Simulation summary

am-InGaZnO4, Zn atom (bonded to 4 O; 3.48 Å from the defect) at interstitial H (charge -1; as H on metal; nearest metals Zn at 1.7 Å, Zn at 1.8 Å, Ga at 3.0 Å, Ga at 3.0 Å and Zn at 3.2 Å) by HSE06 on r2SCAN geometries (remark: such values missed their lab check; a learned potential made the glass; usually not the lowest form at this charge) => nuclear quadrupole coupling constant C_Q of ⁶⁷Zn -19.8 MHz